First-principles data

## Sr₃Co₂O₆ (Imm2)
r2SCAN linear response, Monte Carlo results
AFM transition temperature T_N from linear-response J_ij: 352 K

## Ba₂CrOsO₆ (P6₃/mmc)
r2SCAN linear response, Monte Carlo results
AFM transition temperature T_N from linear-response J_ij: 443 K

## LaBi₃Fe₄O₁₂ (Pm), transition: Néel
r2SCAN linear response, Monte Carlo results
AFM transition temperature T_N from linear-response J_ij: 610 K

## RbYMnTe₃ (Cmcm)
r2SCAN linear response, Monte Carlo results
AFM transition temperature T_N from linear-response J_ij: 93 K

## K₂MoCl₆ (potassium hexachloromolybdate(IV)) (I4/mmm)
r2SCAN linear response, Monte Carlo results
AFM transition temperature T_N from linear-response J_ij: 27 K

## LiCo₂FeS₄ (C2)
r2SCAN linear response, Monte Carlo results
AFM transition temperature T_N from linear-response J_ij: 564 K

## SrLaCuCoO₅ (Pmm2), transition: Néel
PBE+U linear response, Monte Carlo results
AFM transition temperature T_N from linear-response J_ij: 594 K

## orthorhombic lanthanum ferrite (Pnma), transition: Néel
r2SCAN+U linear response, Monte Carlo results
AFM transition temperature T_N from linear-response J_ij: 569 K
experiment: Néel temperature 738 K (orthorhombic distorted perovskite, canted antiferromagnet, printed as Curie temperature)

## Mg₃NiO₄ (Pm3̄m), transition: Néel
PBE+U linear response, Monte Carlo results
AFM transition temperature T_N from linear-response J_ij: 337 K

## KLaCo₂O₅ (P4/mmm)
r2SCAN linear response, Monte Carlo results
AFM transition temperature T_N from linear-response J_ij: 777 K

## LiCuFe₂Te₄ (I4̄2m)
r2SCAN linear response, Monte Carlo results
AFM transition temperature T_N from linear-response J_ij: 665 K

## LaAc3Fe4O12 (Pm)
r2SCAN linear response, Monte Carlo results
AFM transition temperature T_N from linear-response J_ij: 694 K